Nb3Te in Pm-3n; SevenNet-l3i5 (machine-learned potential); formation energy: -0.17 eV per atom
MgAl2Se4 in I-4; HSE; formation energy: -1.15 eV per atom
Nb6CN2 in P312; LDA; formation energy: -1.12 eV per atom
zinc silicon nitride in R-3m; GGA-PBEsol; formation energy: -0.49 eV per atom
Sc4Bi3SbSe4 in I4mm; N12; formation energy: -0.98 eV per atom
CsCdP in P-6m2; GGA-PBEsol; formation energy: -0.34 eV per atom
AlGaSeS in Pm; SCAN+rVV10 (remark: doubtful: the cell isn't fully relaxed); formation energy: -0.83 eV per atom
SrZnInGa2 in Imm2; r²SCAN; formation energy: -0.43 eV per atom
In4N2S2Se in C2/m; r²SCAN; formation energy: -0.28 eV per atom
RbFeSe2 in C2/c; r2SCAN+rVV10 (remark: doubtful: it includes the strain energy of another functional's geometry); formation energy: -0.92 eV per atom
HfWN in P31m; HSE (remark: doubtful: it includes the strain energy of another functional's geometry); formation energy: -0.76 eV per atom
BaZrAs2O8 in C2/m; r2SCAN+rVV10 (remark: doubtful: it includes the strain energy of another functional's geometry); formation energy: -2.46 eV per atom
LiCu2VSe2S2 in P2; GGA-PBEsol; formation energy: -0.71 eV per atom
molybdenum monophosphide in Cmcm; r2SCAN+rVV10; formation energy: -0.39 eV per atom
PdGa2 in I4/mcm; r2SCAN+SOC; formation energy: -0.38 eV per atom
Cu2ZnIn2Se3S2 in Cm; r2SCAN+D3(BJ)-ATM; formation energy: -0.65 eV per atom
Mg4ZnS5 in R3m; r2SCAN+D4 (remark: doubtful: it includes the strain energy of another functional's geometry); formation energy: -1.57 eV per atom
Zr3S2Se4 in P-3m1; HSE06+D3(BJ) (remark: doubtful: it includes the strain energy of another functional's geometry); formation energy: -1.63 eV per atom
Hg3In3AsP2Se3 in Cm; PET-OMat-S (machine-learned potential); formation energy: -0.23 eV per atom
Hf2NbAlC4 in Pmmm; GGA-PBEsol; formation energy: -0.50 eV per atom
BeMg2ZnTe4 in P-42m; GGA-PBEsol; formation energy: -0.56 eV per atom
TiVMo2O6 in R3; vdW-DF-C09 (remark: doubtful: it includes the strain energy of another functional's geometry); formation energy: -2.40 eV per atom
nickel(II) niobate in C2/m; HSE; formation energy: -2.43 eV per atom
MgHg4Se2Te3 in I-4m2; N12; formation energy: -0.25 eV per atom